Computed values

According to r2SCAN, TaCuAl2 in P4/mmm has a formation energy per atom of -0.3 eV/atom.
At the HSE06 level, ordered ScNiGe0.5Si0.5 in P-6m2 (remark: doubtful: it includes the strain energy of another functional's geometry) shows a formation energy per atom of -0.8 eV/atom.